According to strained cells' levels (r2SCAN, without spin-orbit coupling), Au3SbS3 (space group R3c) (temperature: 600, bands: hse06, carriers: electrons, doping: 19) has a CBM deformation potential E_def of 0.5 eV.